spinel CdCr2O4 (Fd-3m), FM ordering
functional: HSE06
net spin moment: 0.86 Bohr magnetons per atom

FeCo2Pd (P4/mmm)
functional: PBEsol
net spin moment: 1.61 Bohr magnetons per atom

cubic LaCoO3 (Pm-3m), at 5 GPa
functional: HSEsol
remark: doubtful
net spin moment: 0.00 Bohr magnetons per atom
measured: LaCoO3 (perovskite, pseudocubic): saturation moment per atom = 0.7 μB (10 K, per Co, at 25 kOe in plane; epitaxial film, tensile-strained on SrTiO3/Si(100), SQUID magnetometry)

HfVN2 (P4/mmm), alternating spin-up and spin-down (100) planes
functional: PBEsol
net spin moment: 0.00 Bohr magnetons per atom

Hf2NbTiO8 (Pmm2)
functional: WC
net spin moment: 0.07 Bohr magnetons per atom

Ca2FeNbO6 (Pmm2)
functional: PBE
net spin moment: 0.40 Bohr magnetons per atom

Nb2CrMnP2 (Pmn21), under +1.5% shear between [100] and [010]
functional: PBEsol
net spin moment: 0.47 Bohr magnetons per atom

YCr5Fe7 (Imm2), -1% (001) biaxial strain
functional: PBEsol
net spin moment: 0.49 Bohr magnetons per atom

CrNbS4, 2D form, fixed CrNbSe4 cell
functional: PBE
net spin moment: 0.48 Bohr magnetons per atom

Ni2PtPd (P4/mmm)
functional: SCAN
net spin moment: 0.66 Bohr magnetons per atom

Cr3SnAs7 (P-1)
functional: PBE
net spin moment: 0.00 Bohr magnetons per atom

MnFePtNi (Pmmm), biaxially strained by +2.4% in the (010) plane, cell otherwise fixed
functional: PBEsol
net spin moment: 1.84 Bohr magnetons per atom

Ba2CuTeO6 (I4/mmm)
functional: PBEsol
net spin moment: 0.10 Bohr magnetons per atom

Sr2MnAs2 (Cmcm)
functional: PBE
net spin moment: 0.00 Bohr magnetons per atom

Pb2FeNbO6 (P4/mmm), -0.8% strain applied along the [001] axis
functional: PBEsol
net spin moment: 0.33 Bohr magnetons per atom

C1b MnPtSn, 6 GPa
functional: PBEsol
net spin moment: 1.12 Bohr magnetons per atom
measured: MnPtSn (F-43m) at ambient pressure: saturation moment per atom = 1.17 μB (ground state)